First-principles data

Q: What does HSE06 give for fluorine incorporated in place of oxygen in an amorphous oxide of In, Ga and Zn in the atomic ratio 1:1:2 (at an O site originally bonded to Zn at 1.93 Å, Zn at 2.01 Å, In at 2.08 Å, Zn at 2.11 Å) (remark: a learned potential made the glass; not checked against measurements; one site in one model)?
A: The reaction energy of filling the O vacancy (negative if favourable) (from ½F2, charge 0 when empty and +1 when filled, Fermi level at the conduction band minimum) is -3.55 eV and the reaction energy of filling the O vacancy (negative if favourable) (from ½F2, charge +2 when empty and +1 when filled, Fermi level at the conduction band minimum) is -4.39 eV.

Q: What does DD-PBE0 give for substitutional Cl at the O site in low-density amorphous InGaZnO4 (ρ = 5.53 g/cm³) (at an O site originally bonded to Ga at 1.87 Å, In at 2.11 Å, In at 2.24 Å, In at 2.42 Å) (remark: a learned potential made the glass; not checked against measurements; one site in one model; includes a lasting rearrangement of the glass)?
A: The reaction energy of filling the O vacancy (negative if favourable) (from ½Cl2, charge 0 when empty and +1 when filled, Fermi level at the conduction band minimum) is -0.57 eV and the reaction energy of filling the O vacancy (negative if favourable) (from ½Cl2, charge +2 when empty and +1 when filled, Fermi level at the conduction band minimum) is -1.65 eV.

Q: What does HISS give for nitrogen incorporated in place of oxygen in an amorphous oxide of In, Ga and Zn in the atomic ratio 1:1:4 (at an O site originally bonded to Zn at 1.99 Å, Zn at 2.03 Å, Zn at 2.04 Å, Zn at 2.09 Å) (remark: a learned potential made the glass; not checked against measurements, and a related check on crystals missed; one site in one model)?
A: The reaction energy of filling the O vacancy (negative if favourable) (from ½N2, charge 0 when empty and -1 when filled, Fermi level at the conduction band minimum) is -0.86 eV and the reaction energy of filling the O vacancy (negative if favourable) (from ½N2, charge +2 when empty and -1 when filled, Fermi level at the conduction band minimum) is -1.74 eV.

Task: estimate the HSE06 (relaxed in HSE06) result for F on O's site in amorphous In-Ga-Zn oxide (In:Ga:Zn = 2:1:3) (at an O site originally bonded to Zn at 1.88 Å, Zn at 1.92 Å, In at 2.04 Å) (remark: a learned potential made the glass; not checked against measurements; one site in one model).
Answer: reaction energy of filling the O vacancy (negative if favourable) (from ½F2, charge 0 when empty and +1 when filled, Fermi level at the conduction band minimum) -4.12 eV and reaction energy of filling the O vacancy (negative if favourable) (from ½F2, charge +2 when empty and +1 when filled, Fermi level at the conduction band minimum) -4.41 eV